First-principles data

YSi2 (yttrium disilicide) (P6/mmm, hexagonal), +2% uniaxial strain along [0001] by TPSS -> computed bandgap 0.0 eV; vs observed: unstrained YSi2 (phase not stated): band gap = 0 eV (metallic, no gap)
W2VCo2Si4 (P3m1) by SCAN -> computed bandgap 0.0 eV
Na2TaBiS6 (R-3) by sX-LDA -> computed bandgap 0.0 eV
HfAg3 (Pm-3m), on the lattice of VAg3 by DFT-PBEsol -> computed bandgap 0.0 eV
Ti2CN (P-3m1, trigonal), P-3m1 order with 100% unlike pairs by DFT (LDA) -> computed bandgap 0.0 eV
ZnMnAsO (P4/nmm, tetragonal), spins up-up-down-down by WC -> computed bandgap 0.0 eV
FePt3 (I4/mmm, tetragonal), +0.75% biaxial strain in the (001) plane by HSE12s -> computed bandgap 0.0 eV
ordered In0.5Ga0.25Al0.25P (R3m, rhombohedral), -1.6% biaxial strain in the (0001) plane by DFT (LDA) -> computed bandgap 0.9 eV; vs observed: unstrained In0.5Ga0.25Al0.25P (alloy, F-43m): band gap = 2.25 eV (disordered alloy, at direct-indirect crossover composition)
HfMnCoRh (F-43m, cubic) by WC -> computed bandgap 0.0 eV
HfCo6Ge6 (P6/mmm, hexagonal) by optB86b-vdW -> computed bandgap 0.0 eV
VHf3S7Se (P3m1, trigonal) by HSE12s -> computed bandgap 0.3 eV
AgInS2 (R-3m), at 4 GPa by DFT-HSE06 -> computed bandgap 0.9 eV; vs observed: AgInS2 (phase not stated) at ambient pressure: band gap = 1.95 eV
In3AlNAs3 (P3m1, trigonal), on the lattice of Ga3AlNAs3 by DFT-HSE06 -> computed bandgap 0.0 eV
SrTiO3 (strontium titanate) (Amm2, orthorhombic), on the lattice of BaTiO3 by DD-r2SCANH -> computed bandgap 4.2 eV; vs observed: SrTiO3 (perovskite): band gap = 3.2 eV (n-type anode, band-gap light photon energy)
TaMnIr2 (Pmmm, orthorhombic), +1.5% biaxial strain in the (001) plane by DFT-PBEsol (remark: not the ground state) -> computed bandgap 0.0 eV
SrHfP2O8 (P-3) by DFT-HSE06 -> computed bandgap 6.0 eV
FeWP2 (P-6m2, hexagonal) by vdW-DF3-opt2 -> computed bandgap 0.0 eV
HgIrLi2 (I4/mmm, tetragonal) by DFT-r2SCAN -> computed bandgap 0.0 eV
YAg2Al2 (I4/mmm, tetragonal) by DFT-HSE06 -> computed bandgap 0.0 eV
WTaCo3Ir (R3m, rhombohedral) by HSE12 -> computed bandgap 0.0 eV
BaCF (C2/m, monoclinic) by DFT-PBEsol -> computed bandgap 3.2 eV
AtIBr2 (Cmc2_1, orthorhombic), at 4 GPa by SOGGA11-X -> computed bandgap 2.6 eV
In2Te (Fmm2, orthorhombic), +5.4% shear strain between [100] and [010] by DFT-r2SCAN -> computed bandgap 0.0 eV
KHgNO3Cl2 (P6_3/mmc, hexagonal) by DFT-HSE06 -> computed bandgap 5.0 eV